{"compound": "CoVGe(100) surface", "space_group": "Pnma, no. 62", "system": "thickness t = 8.9 Å", "method": "BEEF-vdW", "workfunction [eV]": 4.12}
{"compound": "Ga₅As₄Sb(100) surface", "space_group": "I4̄m2, no. 119", "system": "thickness t = 8.1 Å", "method": "DFT-r2SCAN", "CBM depth below vacuum [eV]": 3.89}